Computed values

DFT-PBE predicts that HfMo8Ga (R-3m) (compare: mixture) has a volume per atom (PBE) of 16.13 Å3/atom and a ΔEf (PBE) of -0.042 eV per atom. DFT-r2SCAN gives Tl₃PO₄ (P6₃, hexagonal) a max. k_t² of 2.2 %, a maximum longitudinal piezoelectric strain coefficient of 8.4 pC/N, a largest e33 over all crystal orientations of 0.38 C/m2, a maximum effective transverse piezoelectric coefficient e31,f of 0.17 C/m2, a maximum piezoelectric voltage constant g33 of 51.4 mV m/N and a largest ratio of the squared effective piezoelectric coefficient e31,f to the absolute permittivity of 0.3 GPa.